Computed values

r2SCAN run on CuCsGeSe3 (P4212), (210)-oriented surface finished: surface energy = 0.18 J/m2
r2SCAN run on Ba3NaO2 (Pmmn), (012)-oriented surface finished: surface energy = 0.21 J/m2
r²SCAN+rVV10 run on Ga2TlI3 (P21/m), (010)-oriented surface finished: surface energy = 0.25 J/m2
r2SCAN run on WMoC2 (P-6m2), (11-20) surface finished: surface energy = 3.79 J/m2
r²SCAN+rVV10 run on AlAgGeSe4 (I-4), (001)-oriented surface finished: surface energy = 0.69 J/m2
r2SCAN run on Ti2HfN3 (Immm), (103)-oriented surface finished: surface energy = 1.54 J/m2
r2SCAN run on Rb2Si4O9 (P-1), (001)-oriented surface finished: surface energy = 0.19 J/m2
r2SCAN run on Al2Ca5Sb6 (Pbam), (120)-oriented surface (remark: perhaps lowered by a distortion) finished: surface energy = 0.68 J/m2
r2SCAN run on Ta3Zr8SbO26 (P1), (311)-oriented surface finished: surface energy = 1.15 J/m2
r²SCAN+rVV10 run on In3AsSe3 (Cm), (001)-oriented surface (remark: may be polar) finished: surface energy = 0.62 J/m2
r²SCAN+rVV10 run on PdSr3H4O (P4/mmm), (001)-oriented surface finished: surface energy = 0.26 J/m2
r²SCAN+rVV10 run on InZnCsAs2 (Pnma), (001)-oriented surface (remark: perhaps lowered by a distortion) finished: surface energy = 0.47 J/m2
r2SCAN run on NbTiO4 (I-4m2), (103)-oriented surface finished: surface energy = 1.00 J/m2
r²SCAN+rVV10 run on Ag2Ti2VO10P (C2), (111)-oriented surface finished: surface energy = 0.92 J/m2
r2SCAN run on GaSbO4 (I41md), (310)-oriented surface finished: surface energy = 1.53 J/m2
r²SCAN+rVV10 run on zinc-blende ZnPo, (211)-oriented surface finished: surface energy = 0.49 J/m2
r²SCAN+rVV10 run on CuPrBaS3 (Cmcm), (011)-oriented surface finished: surface energy = 0.71 J/m2
r2SCAN run on AlBO3 (Cc), (100)-oriented surface finished: surface energy = 0.99 J/m2
r2SCAN run on In3O4 (Fd-3m), (100)-oriented surface finished: surface energy = 0.52 J/m2
r2SCAN run on GeSiB7As7 (Pmm2), (010) surface (remark: may be polar) finished: surface energy = 1.41 J/m2
r2SCAN run on Al3BeAs3Se (Pmn21), (230)-oriented surface finished: surface energy = 0.60 J/m2
r2SCAN run on PbGe5O12 (P2), (031)-oriented surface finished: surface energy = 1.11 J/m2
r²SCAN+rVV10 run on (SF3)(BF4) (I23), (301) surface finished: surface energy = 0.04 J/m2
r2SCAN run on Zn4Ca2NaN4F (P21/m), (001)-oriented surface finished: surface energy = 0.63 J/m2
r2SCAN run on Ir8Pt8BeSi7 (F-43m), (100) surface finished: surface energy = 2.25 J/m2
r2SCAN run on Zn2MgNF3 (P4/mmm), (102)-oriented surface finished: surface energy = 0.81 J/m2
r2SCAN run on ordered Ga0.25Al0.75As (P3m1), (11-21)-oriented surface finished: surface energy = 0.90 J/m2
r2SCAN run on Al2MgSiO6 (R3), (11-26)-oriented surface finished: surface energy = 1.75 J/m2
r2SCAN run on SrCuB3As (I4/mmm), (001) surface finished: surface energy = 1.00 J/m2
r2SCAN run on Cu2Li5Si2 (P-3m1), (10-11)-oriented surface finished: surface energy = 0.67 J/m2
r2SCAN run on V3Ta2Si (P63/mmc), (0001)-oriented surface finished: surface energy = 2.91 J/m2
r²SCAN+rVV10 run on CuAg2AsSe4 (I-4), (211)-oriented surface finished: surface energy = 0.45 J/m2